First-principles data

RPBE//r2SCAN+rVV10 predicts that the etch step (*NH)(*O)SiF2 + HF(g) → (*NH)SiF3 + *OH (HF breaking the Si-O back bond, with a neighbouring group of the surface as the proton's relay; once the site has reacted with 1 HF) on amorphous Si₂N₂O with surface concentrations [NH₂] = 1.7 nm⁻², [OH] = 3.4 nm⁻² and [NH] = 3.4 nm⁻² (reacting Si with initial Si–F 1.58, 1.60 Å, Si–O 1.62 Å and Si–N 1.68 Å, 1.62 Å bond cleaved, 1.18 nm² supercell) (remark: r2SCAN+rVV10 missed its lab check on barriers; a higher saddle may lie on the way; its edge-sharing tetrahedra may be unusually reactive; one patch of a glass that a learned potential made; one site of one small amorphous model; the surface is metastable, as it has a lower form) has an activation energy from the adsorbed state of 1.36 eV, a relative TS energy (separated reactants = 0) of 0.69 eV and an E_a,rev (from an intermediate) of 0.86 eV.
r2SCAN+rVV10 gives a surface Ga atom (bonded to 3 As, and to N of the adsorbate; 0.2 Å below the adsorbate-free surface's top heavy atom) beside intact adsorbed SiMe2(NMe2)2 on clean (110)-oriented GaAs surface (adsorbate coverage of 0.74 per nm²) a smallest bonded Ga–As distance of 2.44 Å, a largest bond length d(Ga–As) of 2.54 Å and a bond length between surface Ga and adsorbate N of 2.16 Å.